| Compound | Symmetry | Case | Functional | Result |
|---|---|---|---|---|
| Ag2GeS2Te(100) surface | Imm2 | 6.2 Å film | r²SCAN | surface energy per unit area 0.32 J m-2 |
| InGa4P4Sb(100) surface | Imm2 | 6.0 Å film | GGA-PBEsol | surface energy per unit area 0.73 J m-2 |
| KO3Br | R3m | - | DFT-LDA | theoretical VBM–CBM gap 3.61 eV |
| TaCo2Al | Fm-3m | lithium replacing aluminum (Li_Al), 1 in 8 | GAM | electronic density of states near the Fermi level (within about 0.4 eV) 0.423 states/eV per atom; spin polarisation near the Fermi level 43.23 %; net spin magnetisation per cell 14 μ_B; maximum local spin moment 1.038 μ_B |